First-principles data

Q: What does ωB97M-V//ωB97X-D3(BJ) give for the gas-phase reaction HOCO⁻ → CO + OH⁻ (parent molecule: hydroxyformyl radical) (remark: not checked against measurements)?
A: The dissociation energy at 0 K is 0.83 eV.

Q: What does ωB97M-V//ωB97X-D3(BJ) give for the unimolecular decomposition CrBr4⁻ → Br⁻ + CrBr3 in vacuum (remark: not checked against measurements; unsure, as CCSD(T) disagrees)?
A: The dissociation energy at 0 K is 2.75 eV.

Q: What does ωB97M-V//ωB97X-D3(BJ) give for the gas-phase dissociation ZnMe(CH2SiMe3)⁻ → Zn(CH2SiMe3)⁻ + CH3 (remark: not checked against measurements; more diffuse functions might bind the anion more; the ion is at best metastable)?
A: The dissociation energy at 0 K is 1.70 eV.

Q: What does ωB97M-V//ωB97X-D3(BJ) give for the gas-phase dissociation dmap⁻ → (CH3)2NCH2CHO + CH3⁻ (parent molecule: 1-dimethylamino-2-propoxyl radical) (remark: not checked against measurements)?
A: The dissociation energy at 0 K is 2.19 eV.

Q: What does ωB97M-V//ωB97X-D3(BJ) give for the gas-phase dissociation SiMeBr3⁺ → SiMeBr2 + Br⁺ (remark: not checked against measurements)?
A: The dissociation energy at 0 K is 5.64 eV.

Q: What does ωB97M-V//ωB97X-D3(BJ) give for the gas-phase dissociation Ru(CO)3(NMe3)⁺ → Ru(CO)3⁺ + NMe3 (remark: not checked against measurements; far from the other functionals)?
A: The dissociation energy at 0 K is 2.35 eV.

Task: estimate the ωB97M-V//ωB97X-D3(BJ) result for SiH2FCl⁺ → SiH2Cl⁺ + F (gas phase) (remark: not checked against measurements).
Answer: dissociation energy at 0 K 2.81 eV

Task: estimate the ωB97M-V//ωB97X-D3(BJ) result for the gas-phase dissociation AlMe(nPr)⁺ → Al(nPr)⁺ + CH3 (remark: not checked against measurements).
Answer: dissociation energy at 0 K 3.38 eV

Q: What does ωB97M-V//ωB97X-D3(BJ) give for formation of the Br⁺ fragment ion from gaseous NFBr2⁺ by neutral loss of NFBr (remark: not checked against measurements)?
A: The dissociation energy at 0 K is 3.05 eV.

Q: What does ωB97M-V//ωB97X-D3(BJ) give for the gas-phase dissociation Ni(MeCp)⁺ → Ni + MeCp⁺ (remark: not checked against measurements; unsure, as CCSD(T) disagrees; a ground state's spin is unsure)?
A: The dissociation energy at 0 K is 4.08 eV.

Q: What does ωB97M-V//ωB97X-D3(BJ) give for the gas-phase dissociation TiMeF⁻ → TiF⁻ + CH3 (remark: not checked against measurements)?
A: The dissociation energy at 0 K is 2.52 eV.

Task: estimate the ωB97M-V//ωB97X-D3(BJ) result for the gas-phase dissociation HfH3(SH)⁻ → HfH2(SH)⁻ (rearranged) + H (remark: not checked against measurements).
Answer: dissociation energy at 0 K 0.74 eV